{"formula": "Hf2Mo3Ta", "sg": "#99", "xc": "DFT (PBEsol)", "density of states N(E) averaged over approximately EF ± 0.2 eV [states/eV per atom]": 0.987, "G_VRH [GPa]": 55.60, "polycrystalline Young's modulus (Hill) [GPa]": 151.8, "elastic stiffness constant C11 [GPa]": 321.8, "elastic stiffness constant C12 [GPa]": 118.8, "elastic stiffness constant C13 [GPa]": 127.3}